Computed values

[r²SCAN] trigonal PdSiTeO₆ (P312, No. 149): net magnetic moment μ = 0.00 Bohr magnetons per atom
[r²SCAN] W4Ge3 (I4/mmm): net magnetic moment μ = 0.00 Bohr magnetons per atom
[r²SCAN] tetragonal Nb₂N₃ (P4̄m2, No. 115): net magnetic moment μ = 0.00 Bohr magnetons per atom
[r²SCAN] trigonal IrInO (P3̄, No. 147): net magnetic moment μ = 0.00 Bohr magnetons per atom
[r²SCAN+rVV10] NbSe (Pmc21): net magnetic moment μ = 0.00 Bohr magnetons per atom
[r²SCAN0] BeF2 (P42/mnm): net magnetic moment μ = 0.00 Bohr magnetons per atom
[r²SCANh] LaMoN3 (Pna21): net magnetic moment μ = 0.00 Bohr magnetons per atom
[r²SCAN+U] Ni2Sc2O5 (P21/c): net magnetic moment μ = 0.00 Bohr magnetons per atom
[r²SCAN] orthorhombic Sc₂MnBaS₅ (Pbam, No. 55): net magnetic moment μ = 0.00 Bohr magnetons per atom
[r²SCAN] hexagonal Be₂La₂GeSi (P6̄m2, No. 187): net magnetic moment μ = 0.19 Bohr magnetons per atom
[r²SCAN] orthorhombic Ga₃La₅Ba (Pnma, No. 62) (remark: the magnetic order is undecided): net magnetic moment μ = 0.22 Bohr magnetons per atom
[r²SCAN] tetragonal IrFe₂MnB₂ (I4₁md, No. 109): net magnetic moment μ = 0.00 Bohr magnetons per atom
[r²SCAN+rVV10] monoclinic MoBi₂O₅ (C2/m, No. 12): net magnetic moment μ = 0.00 Bohr magnetons per atom
[r²SCAN] orthorhombic divanadium carbide (V₂C) (Pnnm, No. 58): net magnetic moment μ = 0.00 Bohr magnetons per atom
[r²SCAN+rVV10] monoclinic CuAuO₄Se (P2₁/c, No. 14) (remark: the magnetic order is undecided): net magnetic moment μ = 0.00 Bohr magnetons per atom
[r²SCAN] triclinic MoPdBa₂Te₄ (P1, No. 1): net magnetic moment μ = 0.00 Bohr magnetons per atom
[GGA-PBEsol] tetragonal Pd₁₃Co₂Ti₂Hf₃ (P4/mmm, No. 123) (remark: the magnetic order is undecided): net magnetic moment μ = 0.00 Bohr magnetons per atom
[r²SCAN] Cu2Sb-type manganese aluminum germanide (P4/nmm, No. 129): net magnetic moment μ = 0.80 Bohr magnetons per atom [expt.: saturation moment per atom 0.567 μB (Cu2Sb type)]
[r²SCAN+U+rVV10] monoclinic titanyl nitrate (TiO(NO₃)₂) (P2₁/m, No. 11): net magnetic moment μ = 0.00 Bohr magnetons per atom
[r²SCAN+rVV10] orthorhombic Au₂GeMoO₆ (C222₁, No. 20): net magnetic moment μ = 0.00 Bohr magnetons per atom
[r²SCAN+U] monoclinic Ru₃TiO₆ (P2₁/c, No. 14): net magnetic moment μ = 0.00 Bohr magnetons per atom
[r²SCAN] hexagonal Ni₃Co₄B₃ (P6₃mc, No. 186) (remark: the magnetic order is undecided): net magnetic moment μ = 0.00 Bohr magnetons per atom
[r²SCAN] monoclinic Cu₆Mn₅Ti₁₃O₄ (C2/m, No. 12): net magnetic moment μ = 0.27 Bohr magnetons per atom
[r²SCAN] rhombohedral magnesium metagermanate (MgGeO₃) (R3̄c, No. 167): net magnetic moment μ = 0.00 Bohr magnetons per atom
[r²SCAN+rVV10] hexagonal AgMoAsS (P6₃mc, No. 186): net magnetic moment μ = 0.00 Bohr magnetons per atom
[r²SCAN] HfZr2C (Cm) (remark: the magnetic order is undecided): net magnetic moment μ = 0.01 Bohr magnetons per atom
[r²SCAN+rVV10] tetragonal ZnHgMg₂Te₄ (I4̄, No. 82): net magnetic moment μ = 0.00 Bohr magnetons per atom
[r²SCAN+U] FeSc2Ga2O6N (P63mc): net magnetic moment μ = 0.00 Bohr magnetons per atom
[r²SCAN] orthorhombic Ag₂FeMg (Pmma, No. 51) (remark: the magnetic order is undecided): net magnetic moment μ = 0.69 Bohr magnetons per atom
[r²SCAN] tetragonal In₂PdCo₂ (I4/mmm, No. 139): net magnetic moment μ = 0.00 Bohr magnetons per atom
[HSE] PdAs2O6 (P-31m): net magnetic moment μ = 0.00 Bohr magnetons per atom
[r²SCAN+rVV10] monoclinic Sn₂AlCuO₆ (Pc, No. 7): net magnetic moment μ = 0.00 Bohr magnetons per atom